First-principles data

SiO2 glass, one CH4 molecule, at one cell's bottleneck, in a ring of 9 Si and 9 O atoms, centred 2.05 Å from the nearest atom of the undisturbed glass, closest contact H to O 1.96 Å, at the transition state / r2SCAN+rVV10 (remark: a learned potential made the glass) / 13th highest harmonic frequency of the guest (host atoms fixed) 270 cm⁻¹ / 14th highest harmonic frequency of the guest (host atoms fixed) 170 cm⁻¹
organosilicate glass (SiCOH) with two methyl groups to three Si (modelled as Si27C18O45H54), one H2 molecule, at one cell's lowest site, centred 2.87 Å from the nearest atom of the undisturbed glass, closest contact H to H 2.73 Å, at rest / r2SCAN+rVV10 (remark: the glass is a bond-switching model) / highest harmonic eigenfrequency of the guest with the glass immobilised 4360 cm⁻¹ / 2nd largest harmonic wavenumber of the guest species with the host immobilized 220 cm⁻¹ / 3rd largest harmonic wavenumber of the guest species with the host immobilized 190 cm⁻¹ / 4th highest harmonic frequency of the guest (host atoms fixed) 150 cm⁻¹
SiOCN (amorphous, 11 at% H, model formula Si40O40N18C10H14), one H2O molecule, at one cell's bottleneck, in a ring of 7 Si, 2 N and 5 O atoms, centred 1.33 Å from the nearest atom of the undisturbed glass, closest contact H to O 1.40 Å, at the transition state / r2SCAN+rVV10 (remark: the glass is a bond-switching model; for the intact gas, which may also react with the glass) / highest harmonic eigenfrequency of the guest with the glass immobilised 3490 cm⁻¹ / 2nd largest harmonic wavenumber of the guest species with the host immobilized 2870 cm⁻¹ / 3rd largest harmonic wavenumber of the guest species with the host immobilized 1660 cm⁻¹ / 4th highest harmonic frequency of the guest (host atoms fixed) 1050 cm⁻¹ / 5th highest harmonic frequency of the guest (host atoms fixed) 860 cm⁻¹ / 6th highest harmonic frequency of the guest (host atoms fixed) 620 cm⁻¹